Computed values

HfCp(NMe2)3 adsorbed on bare TiN(111), ending in Ti, adsorbed as the whole molecule, 0.68 per square nanometre | rev-vdW-DF2 (remark: partly dissociated, with a bond stretched by over 18%; at best metastable, as a reacted form is lower in r2SCAN+rVV10) | shortest adsorbate–surface C–Ti distance: 2.06 Å